Calculated properties

the transition state of the gas-phase silylation MoOCl3 + SiH4 → MoO(SiH3)Cl2 + HCl, doublet path
functional: ωB97X-D3(BJ)
magnitude of the imaginary vibrational frequency: 603 cm^-1
d(Mo–H) of the additional bond between the reactants: 2.02 Å
Mo–H Mayer BO (additional inter-reactant bond): 0.18
Hirshfeld charge of the first reactant fragment: -0.06 e
net spin population on the first reactant fragment: 0.98

transition state of the gas-phase reaction Hf(CH3O)(MeCp)2(CH3) + cyclo[NHSiH2NHSiH2] → Hf(NHSiH2NHSiH2OCH3)(MeCp)2(CH3), singlet path, step 2 of 2; second reactant: a molecular model of a silazane ring of two Si; surface modeled: silicon nitride
functional: ωB97X-D3(BJ)
magnitude of the imaginary vibrational frequency: 102 cm^-1
Hirshfeld charge of the first reactant fragment: 0.17 e